1. gaseous GeH2(vinyl), name: dihydrido(vinyl)germanium: ωB97X-D3(BJ) Hirshfeld atomic charge of Ge 0.21 e, partial charge (Hirshfeld) per terminal H on the central Ge -0.06 e, Hirshfeld group charge q(CH=CH₂) -0.10 e, Hirshfeld atomic spin population of germanium 0.76, Hirshfeld atomic spin population of each lone hydrogen atom on the central germanium 0.05, vinyl Hirshfeld spin population 0.14
2. gaseous GeCl2(C2H4)⁻, doublet, anion of: dichloro(ethylene)germanium: ωB97X-D3(BJ) Hirshfeld atomic charge of Ge 0.04 e, lowest Cl Hirshfeld atomic charge -0.37 e, most positive Cl net atomic charge by Hirshfeld partitioning -0.35 e, Hirshfeld partial charge on the coordinated ethylene -0.32 e, Hirshfeld atomic spin population of germanium 0.14, Hirshfeld atomic spin population of each Cl 0.01
3. gaseous GeMe2(NH2)2, name: diaminodimethylgermane: ωB97X-D3(BJ) Hirshfeld atomic charge of Ge 0.47 e, Hirshfeld charge per methyl ligand -0.07 e, partial charge carried by each NH₂ moiety in the Hirshfeld scheme -0.16 e
4. gaseous GeH(OMe)⁻, doublet, anion of: hydrido(methoxo)germanium: ωB97X-D3(BJ) Hirshfeld atomic charge of Ge -0.39 e, Hirshfeld charge on the terminal H atom bonded to the central Ge -0.18 e, Hirshfeld fragment charge of CH3O -0.43 e, Hirshfeld atomic spin population of germanium 0.87, unpaired spin population on the terminal H of the central Ge from Hirshfeld analysis 0.04, Hirshfeld spin population on the methoxy ligand 0.10
5. gaseous GeI, name: iodogermylidyne radical: ωB97X-D3(BJ) Hirshfeld atomic charge of Ge 0.14 e, Hirshfeld atomic charge of I -0.14 e, Hirshfeld atomic spin population of germanium 0.88, Hirshfeld atomic spin population of iodine 0.12
6. gaseous GeMe3(O2CH), name: (formato)trimethylgermane: ωB97X-D3(BJ) Hirshfeld atomic charge of Ge 0.48 e, Hirshfeld charge per methyl ligand -0.06 e, Hirshfeld charge on the formato ligand -0.29 e
7. gaseous GeH2(NMe2), name: (dimethylamido)dihydridogermanium: ωB97X-D3(BJ) Hirshfeld atomic charge of Ge 0.21 e, partial charge (Hirshfeld) per terminal H on the central Ge -0.06 e, Hirshfeld charge of the dimethylamido group -0.08 e, Hirshfeld atomic spin population of germanium 0.64, Hirshfeld atomic spin population of each lone hydrogen atom on the central germanium 0.07, dimethylamido ligand spin population from Hirshfeld analysis 0.23
8. gaseous GeCl2(py)⁺, doublet, cation of: dichloro(pyridine)germanium: ωB97X-D3(BJ) Hirshfeld atomic charge of Ge 0.49 e, net charge on each Cl atom from Hirshfeld population analysis -0.03 e, Hirshfeld charge on the pyridine ligand 0.57 e, Hirshfeld atomic spin population of germanium 0.61, Hirshfeld atomic spin population of each Cl 0.15, Hirshfeld spin population on the pyridine ligand 0.10
9. gaseous GeOF2⁺, doublet, cation of: difluorooxogermanium: ωB97X-D3(BJ) Hirshfeld atomic charge of Ge 1.12 e, Hirshfeld atomic charge of O 0.03 e, net charge on each F atom from Hirshfeld population analysis -0.07 e, Hirshfeld atomic spin population of germanium 0.04, Hirshfeld atomic spin population of oxygen 0.95, Hirshfeld atomic spin population of each F 0.00
10. gaseous GeMe(NH2)3, name: triamino(methyl)germane: ωB97X-D3(BJ) Hirshfeld atomic charge of Ge 0.50 e, Hirshfeld fragment charge of the CH3 ligand -0.07 e, q_min (Hirshfeld, one amido ligand) -0.15 e, highest net Hirshfeld charge of any amide (NH2) ligand -0.13 e
11. gaseous GeCl(NMe2)2, name: chlorobis(dimethylamido)germanium: ωB97X-D3(BJ) Hirshfeld atomic charge of Ge 0.36 e, Hirshfeld atomic charge of Cl -0.21 e, Hirshfeld charge of the most electron-rich dimethylamido ligand -0.11 e, highest net Hirshfeld charge of any dimethylamide ligand -0.04 e, Hirshfeld atomic spin population of germanium 0.55, Hirshfeld atomic spin population of chlorine 0.10
12. gaseous GePhCl3, name: trichloro(phenyl)germane: ωB97X-D3(BJ) Hirshfeld atomic charge of Ge 0.42 e, Hirshfeld charge on the phenyl ligand -0.01 e, net charge on each Cl atom from Hirshfeld population analysis -0.14 e
13. gaseous GeF2Cl2⁻, doublet, anion of: dichlorodifluorogermane: ωB97X-D3(BJ) Hirshfeld atomic charge of Ge 0.31 e, net charge on each F atom from Hirshfeld population analysis -0.30 e, net charge on each Cl atom from Hirshfeld population analysis -0.36 e, Hirshfeld atomic spin population of germanium 0.46, Hirshfeld atomic spin population of each F 0.04, Hirshfeld atomic spin population of each Cl 0.23
14. gaseous GeCl3Br⁻, doublet, anion of: bromotrichlorogermane: ωB97X-D3(BJ) Hirshfeld atomic charge of Ge 0.22 e, lowest Cl Hirshfeld atomic charge -0.33 e, most positive Cl net atomic charge by Hirshfeld partitioning -0.26 e, Hirshfeld atomic charge of Br -0.36 e, Hirshfeld atomic spin population of germanium 0.36, lowest spin population on an individual chlorine atom from Hirshfeld analysis 0.07
15. gaseous GeEt, name: ethylgermanium: ωB97X-D3(BJ) Hirshfeld atomic charge of Ge 0.14 e, Hirshfeld charge of the ethyl ligand -0.14 e, Hirshfeld atomic spin population of germanium 0.90, Hirshfeld spin population summed over the atoms of the ethyl ligand 0.11
16. gaseous GeCl3(NCO)⁻, doublet, anion of: trichloro(isocyanato)germane: ωB97X-D3(BJ) Hirshfeld atomic charge of Ge 0.31 e, lowest Cl Hirshfeld atomic charge -0.34 e, most positive Cl net atomic charge by Hirshfeld partitioning -0.25 e, Hirshfeld charge on the isocyanato ligand -0.38 e, Hirshfeld atomic spin population of germanium 0.42, lowest spin population on an individual chlorine atom from Hirshfeld analysis 0.08